DFT (LDA) predicts that tetragonal Sr2MoWO8 (I-4) has a mixing enthalpy with respect to I41/a SrMoO4 and I41/a SrWO4 of 0.192 meV atom⁻¹.